Task: estimate the PBEsol result for CoPdPt6Si2Ge2 (space group Pm) (SL with (m, n) = (1, 1)).
Answer: Ge–neighbour distance averaged over the 7 closest atoms 2.531 Å and Si–neighbour distance averaged over the 7 closest atoms 2.440 Å

Task: estimate the HSE06 result for ZnCdTi2O6 (space group R3) (2 + 2 superlattice).
Answer: mass density 5.669 g cm⁻³, average nearest-neighbor distance 1.910 Å, unit-cell parameter a 5.220 Å, length of lattice vector c 27.52 Å, Zn–neighbour distance averaged over the 6 closest atoms 2.170 Å and Cd–neighbour distance averaged over the 6 closest atoms 2.319 Å

Task: estimate the r²SCAN result for Rb2HfF4Br2 (space group C2/m) (remark: doubtful).
Answer: hole effective mass mh* harmonically averaged over directions 5.776 m_e

Q: What does HSE06 give for AlSe (space group Fm-3m)?
A: The density of states N(E) averaged over approximately EF ± 0.4 eV is 0.362 states/eV per atom.

Task: estimate the MS2 result for NbPd3 (space group Pmmn) (remark: doubtful: it includes the strain energy of another functional's geometry).
Answer: formation energy per atom -0.44 eV per atom

Q: What does HSE06 give for B2AsP (space group P-4m2) (SL with (m, n) = (1, 1))?
A: The mass density is 4.230 g cm⁻³, the average nearest-neighbor distance is 1.994 Å, the unit-cell parameter a is 3.282 Å, the length of lattice vector c is 4.648 Å, the P–neighbour distance averaged over the 4 closest atoms is 1.977 Å and the As–neighbour distance averaged over the 4 closest atoms is 2.045 Å.

Q: What does r²SCAN give for Sc3Ru2Co (space group P4/mmm) (remark: doubtful: it includes the strain energy of another functional's geometry)?
A: The formation energy per atom is -0.48 eV per atom.

Task: estimate the PBEsol result for Ga2SnBi2 (space group I4/mmm).
Answer: density of states N(E) averaged over approximately EF ± 0.4 eV 0.477 states/eV per atom